Calculated properties

Formula & Case & Functional & Remark & Harmonic frequency [1/cm] \\
\hline
α-cristobalite SiO$_{2}$(101) with a single-silanol density of 4.9 nm⁻² & band of the bend of OH bonded to Si (mixed with the Si-O stretch of OH bonded to Si; the 4th highest in wavenumber of 4 such; one mode per cell) at the reacting site after the step O-H* + Si(nPr)(OMe)3 → O-Si(nPr)(OMe)2* + MeOH, simulation cell of 1.6 nm² & r²SCAN+rVV10 & such values missed their lab check in r2SCAN+rVV10; the product may have lower forms & 891 \\